Relaxed structures from a DFT study of gaseous W(CO)5(py); name: pentacarbonyl(pyridine)tungsten

They can include metastable forms and fragments. An ion may have rearranged or come apart. Learned potentials proposed many of the starting structures.

The neutral form of W(CO)5(py) (10 C, 5 H, 1 N, 5 O and 1 W atoms, singlet), relaxed in ωB97X-D3(BJ):
22
pbc="F F F"
W 1.534 0.158 -0.698
C 3.338 0.344 -1.516
O 4.384 0.452 -1.991
C 0.823 -0.542 -2.495
O 0.457 -0.933 -3.508
C 2.298 0.863 1.076
O 2.754 1.263 2.048
C 2.025 -1.758 -0.138
O 2.328 -2.824 0.154
C 1.107 2.08 -1.288
O 0.907 3.156 -1.628
C -1.062 0.92 1.011
C -2.317 0.832 1.604
C -3.079 -0.317 1.4
C -2.547 -1.333 0.608
C -1.283 -1.161 0.054
N -0.547 -0.056 0.248
H -0.436 1.804 1.147
H -2.683 1.66 2.215
H -4.07 -0.419 1.851
H -3.099 -2.255 0.415
H -0.833 -1.934 -0.571

The cation of W(CO)5(py) (10 C, 5 H, 1 N, 5 O and 1 W atoms, charge +1, doublet), relaxed in ωB97X-D3(BJ):
22
pbc="F F F"
W 1.162 -1.044 0.583
C 0.511 -0.701 2.545
O 0.188 -0.512 3.614
C 2.592 -2.34 1.313
O 3.378 -3.054 1.717
C -0.109 -2.676 0.244
O -0.774 -3.573 0.049
C 1.844 -1.409 -1.366
O 2.216 -1.633 -2.412
C 2.462 0.562 0.931
O 3.171 1.42 1.143
C -0.648 1.53 0.417
C -1.607 2.425 -0.035
C -2.343 2.104 -1.176
C -2.086 0.893 -1.819
C -1.11 0.054 -1.302
N -0.394 0.357 -0.199
H -0.057 1.753 1.307
H -1.77 3.36 0.505
H -3.105 2.788 -1.559
H -2.634 0.595 -2.716
H -0.886 -0.9 -1.783

The anion of W(CO)5(py) (10 C, 5 H, 1 N, 5 O and 1 W atoms, charge -1, doublet), relaxed in ωB97X-D3(BJ):
22
pbc="F F F"
W -0.909 0.993 -0.975
C -1.996 2.171 -2.135
O -2.638 2.866 -2.819
C -2.455 -0.359 -1.002
O -3.366 -1.059 -1.059
C -0.121 0.14 -2.669
O 0.278 -0.284 -3.661
C 0.573 2.414 -1.016
O 1.357 3.252 -1.095
C -1.752 1.912 0.657
O -2.269 2.471 1.519
C 0.427 -1.698 0.099
C 1.167 -2.546 0.885
C 1.881 -2.056 2.019
C 1.762 -0.654 2.257
C 1.005 0.138 1.432
N 0.309 -0.334 0.328
H -0.118 -2.079 -0.768
H 1.195 -3.608 0.618
H 2.477 -2.709 2.66
H 2.274 -0.183 3.104
H 0.918 1.212 1.62
